compound & symmetry & case & functional & calculated bandgap [eV] \\
\hline
BaCu2O2 & I41/amd & - & HSE06 & 2.69 \\
Au4 Ni1 Zn3(110) surface & P4/mmm, no. 123 & 8.8 Å thick & HSE06 & 0.00 \\